First-principles data

BeK2O4Zn2 (space group P-1) was studied in r²SCAN, where its E_compound − E_competing phases equals 24 meV atom⁻¹.

Within r²SCAN, BaNiO5Tm2 (space group P4/mbm) is found to have an E_compound − E_competing phases of 14 meV atom⁻¹.

BiLa3 (space group Pm-3m) was studied in PBE, where its E_compound − E_competing phases equals 45 meV atom⁻¹.

LaSnTe3 (space group P4/nmm) was studied in r²SCAN+rVV10, where its E_compound − E_competing phases equals 28 meV atom⁻¹ and its density of states at the Fermi level equals 0.18 per eV per atom.

BaCdO3Zn (space group C2/m) was studied in r²SCAN, where its E_compound − E_competing phases equals 44 meV atom⁻¹.

HfLaMo3Ta5 (space group P4/nmm) was studied in r²SCAN, where its E_compound − E_competing phases equals 46 meV atom⁻¹ and its density of states at the Fermi level equals 0.93 per eV per atom.

Within r²SCAN, B2NaNbO6 (space group P2_1) is found to have an E_compound − E_competing phases of 30 meV atom⁻¹.

Within r²SCAN, IrNiTb2 (space group Pmc2_1) is found to have an E_compound − E_competing phases of 33 meV atom⁻¹ and a density of states at the Fermi level of 0.61 per eV per atom.